First-principles data

| Crystal | Symmetry | System | Theory | Remark | Result |
|---|---|---|---|---|---|
| monoclinic HfO2 | P21/c | N on O's site next to Y on Hf's site, charge +3, spin 1/2, on the O site with 3 Hf at a mean 2.08 Å, about C1 symmetry, nucleus: O with 4 Hf at 2.12 to 2.26 Å, 2.53 Å from the atom with the most spin | r2SCAN on HSE06 geometries | - | ¹⁷O NQCC -0.96 MHz; Voronoi spin population of the atom 0.020 electrons |
| ordered Hf₀.₅Zr₀.₅O₂ | Pc | La_Hf-Sc_Hf associate, polar orthorhombic phase, Hf and Zr in alternate (001) planes, charge -1, spin 1/2, about C1 symmetry, nucleus: O with 2 Hf at 2.05 to 2.15 Å and 1 Zr at 2.15 Å, 4.55 Å from the atom with the most spin | r2SCAN on HSE06 geometries | this charge is never the stable one | ¹⁷O NQCC 1.32 MHz; Voronoi spin population of the atom 0.035 electrons |
| alpha-Al2O3 | R-3c | Mg on Al's site next to Si on Al's site, charge -1, spin 1/2, about C1 symmetry, nucleus: O with 3 Al at 1.79 to 1.92 Å, 2.32 Å from the atom with the most spin | r2SCAN on HSE06 geometries | this charge is never the stable one | ¹⁷O NQCC 2.20 MHz; Voronoi spin population of the atom 0.080 electrons |
| monoclinic ZrO₂ | P2₁/c | Hf_Zr-Mg_Zr associate, charge -1, spin 1/2, about C1 symmetry, nucleus: O with 1 Hf at 2.05 Å and 2 Zr at 2.08 to 2.21 Å, 2.68 Å from the atom with the most spin | hybrid DFT (HSE06) | this charge is never the stable one; the sign means little, as η is near 1 | ¹⁷O NQCC -1.33 MHz; electric field gradient asymmetry parameter 0.99 |